Computed values

Within ωB97M-V//ωB97X-D3(BJ), Cl atom loss from gaseous MoOClI to form MoOI (remark: not checked against measurements) is found to have a D_0 of 4.44 eV.